Task: estimate the PET-MAD (on structures that it relaxed, not DFT) result for the (2 0 1) surface of Sc-Ni-In compound Sc2Ni2In (No. 127).
Answer: dissociative adsorption barrier of gas-phase N2 (MLIP, on MLIP-relaxed structures) 0.00 eV and ΔE‡(N2* dissociation, MLIP//MLIP) 0.91 eV

Task: estimate the PET-MAD (on structures that it relaxed, not DFT) result for the (001) surface of TbNiBN (P4/nmm).
Answer: dissociative adsorption barrier of gas-phase N2 (MLIP, on MLIP-relaxed structures) 4.43 eV and ΔE‡(N2* dissociation, MLIP//MLIP) 4.65 eV